| Formula | Space group | Case | Theory | Remark | Result |
|---|---|---|---|---|---|
| SrCaAuSi3 | Fmmm | - | r2SCAN+SOC | - | N(E) within ~0.4 eV of E$_{F}$ 0.195 states/eV per atom |
| orthorhombic Ti$_{6}$VRh$_{5}$ | Cmmm | - | PBEsol | - | formation energy per atom -0.69 eV per atom |
| tetragonal TiPd$_{8}$ | I4/mmm | (001) surface, 3.9 Å thick film | MS-PBEl | doubtful: it includes the strain energy of another functional's geometry | E$_{surf}$ 1.78 J m⁻² |
| HfTi4N5 | I4/mmm | (110) surface, 4.3 Å film | AM05 | doubtful | N(E) within ~0.2 eV of E$_{F}$ 0.454 states/eV per atom |
| hexagonal KCuTe | P6$_{3}$/mmc | He$_{\mathrm{i}}^{0}$ center, supercell of 24 atoms | HSE03 | - | theoretical widest gap in the density of states around E$_{F}$ 1.532 eV; theoretical E$_{LUMO}$ − E$_{HOMO}$ 1.532 eV |
| rhombohedral InGaSSe$_{2}$ | R3m | - | PET-OMat-S+D3(BJ) (machine-learned potential) | - | elastic tensor component C$_{44}$ 10.15 GPa; polycrystalline Poisson's ratio ν (Hill average) 0.271 |
| tetragonal FrLiZnPo$_{2}$ | I-4m2 | (100) surface, 6.8 Å thick film | HSE06 | - | theoretical electronic band gap 1.37 eV |
| AuHf | P4/nmm | - | PBEsol | - | atomic volume 19.0 Å^3/atom |